Calculated properties

monoclinic MgZn<sub>3</sub>Se<sub>4</sub> [Pm, No. 6]
functional: r2SCAN
ΔE relative to the Cm ordered structure (42% unlike pairs): -0.969 meV per atom

Si3GeC4 [Cm], Cm order with 38% unlike pairs
functional: PET-MAD-S 1.6 (machine-learned potential)
ΔE relative to the Cm ordered structure (42% unlike pairs): -0.689 meV per atom

triclinic Ga<sub>2</sub>AlB<sub>2</sub>As<sub>5</sub> [P1, No. 1]
functional: MS1
remark: doubtful: it includes the strain energy of another functional's geometry
ΔE relative to the Cm ordered structure (42% unlike pairs): -2.255 meV per atom

monoclinic Pb<sub>8</sub>S<sub>5</sub>Se<sub>3</sub> [Cm, No. 8], Cm-ordered, unlike-pair fraction 50%
functional: PET-OMat-S (machine-learned potential)
ΔE relative to the Cm ordered structure (42% unlike pairs): 0.316 meV per atom

Be2ZnCd2SSe4 [Cc], P1 order with 58% unlike pairs
functional: HSE06
ΔE relative to the Cm ordered structure (42% unlike pairs): -0.706 meV per atom